Computed values

Pb2CdS3 (P3m1) | r2SCAN+rVV10 | V/N: 24.0 Å³/atom
rhombohedral Sm18Si4As17 (R-3m) | DFT-r2SCAN | V/N: 25.7 Å³/atom